First-principles data

When PbGe2O6 [P-31m, trigonal] is calculated with DFT (r2SCAN), the density is 7.67 g/cm3, the formation energy ΔEcp relative to the most competing phases is 5 meV per atom and the cohesive energy is 4.61 eV atom⁻¹.
We ran DFT (r2SCAN) on Sc4Pd2In5 [P2/m, monoclinic] and found that its density is 6.84 g/cm3, its formation energy ΔEcp relative to the most competing phases is 32 meV per atom, its cohesive energy is 3.96 eV atom⁻¹ and its total DOS at the Fermi energy is 0.58 per eV per atom.